* CaCoNiAs2 [I-4m2]: WC (remark: doubtful: it includes the strain energy of another functional's geometry) heat of formation -0.6 eV/atom
* InLiO [P4/mmm], neutral interstitial In, 24-atom host supercell: PBEsol DOS within ~0.4 eV of EF 0.149 states/eV per atom
* Ag3Cu5O4 [P2/m], Na dopant on an Ag site (site 2 of 3), 1/6 substitution: HSE06 calculated widest DOS gap near the Fermi level EF 1.752 eV, calculated ε(lowest unoccupied) − ε(highest occupied) 1.752 eV
* tetragonal hafnium dioxide(100) surface, 9.0 Å slab: PW91 ionization potential (IP) 5.0 eV
* Co2IrAl3 [P-3m1]: SCAN (remark: doubtful) DOS within ~0.4 eV of EF 0.344 states/eV per atom
* Li3MnO2F2 [Cmmm], Ni dopant on a Mn site, 1/4 substitution: PBEsol calculated widest DOS gap near the Fermi level EF 0.347 eV, calculated ε(lowest unoccupied) − ε(highest occupied) 0.119 eV
* 1T-HfSe2 [P-3m1]: PBE+D3(BJ) length of lattice vector a 3.720 Å, cell parameter along the c axis 6.085 Å, density 7.661 g cm⁻³, avg. NN distance rNN 2.670 Å, average distance from Se to its 3 nearest neighbors 2.670 Å [measured: a = 3.747 Å, density = 7.46 g/cm³]
* β-trisilicon tetranitride(0001) surface, 7.3 Å slab: LAK (remark: doubtful: it includes the strain energy of another functional's geometry) E_surf 3.0 J m-2 [measured: Si3N4 (phase not stated): mean surface energy = 1.8 J/m² (powder, clean, not oxidised)]
* AlSiGeTaO8 [I-4m2]: LDA (remark: doubtful: the cell and its end members may not have kept one structure) alloy formation enthalpy from the I-4m2 parent compounds AlSi2TaO8 and AlGe2TaO8 -16.26 meV per atom
* Bi2SSeTe [R3m], atomically thin sheet, layer number N = 1: RPBE+D3 heat of formation -0.3 eV/atom
* In2SeS, Sb dopant on a S site in a sheet, doped with 25% antimony: PBEsol total magnetization of the cell 0.998 Bohr magnetons, largest single-site spin moment (m_max) 0.136 Bohr magnetons
* vanadium mononitride (VN) [P6_3/mmc], (10-10) face, 7.1 Å slab: MACE-MPA-0 (machine-learned potential) E_surf 1.2 J m-2
* CdZn5Se5Te [Cm], neutral Te on the Zn site (site 2 of 5), 36-atom simulation cell, with respect to the elemental phases: PBEsol formation energy 3.1 eV
* AuCu(11-20) surface [P-6m2], 5.7 Å slab: PBE avg. NN distance rNN 2.576 Å, slab thickness between the outermost nuclei 4.223 Å, closest atom–atom distance 2.550 Å
* Cu3Au-type HfRh3(111) surface, 6.7 Å slab: PBEsol work function φ 4.8 eV
* magnesium telluride (MgTe) [P6_422], (10-10) face, 10.3 Å slab: PBE CBM depth below vacuum 3.7 eV
* K2BrCl [P4/mmm]: HSE06@PBE calculated widest DOS gap near the Fermi level EF 5.651 eV, calculated ε(lowest unoccupied) − ε(highest occupied) 5.651 eV
* CoCu2(0001) surface [P-3m1], 12.7 Å slab: PBEsol calculated band gap 0.0 eV
* InAl2As3 [P3m1]: HSE06@PBE calculated band gap 1.6 eV
* Cd5Zn2S7 [R3m]: MACE-MPA-0 (machine-learned potential) heat of formation -0.7 eV/atom
* antifluorite dipotassium telluride(111) surface, 19.0 Å slab: PET-OMAD-S+D3(BJ) (machine-learned potential) E_surf 0.3 J m-2
* fluorite-type cobalt disilicide(111) surface [Fm-3m], 18.6 Å slab: PBEsol DOS within ~0.2 eV of EF 0.493 states/eV per atom
* Ge6SiC(11-20) surface [P3m1], 5.7 Å slab: LDA work function φ 4.7 eV
* chalcopyrite-type zinc silicon diphosphide(110) surface, 17.2 Å slab: TPSS ionization potential (IP) 5.6 eV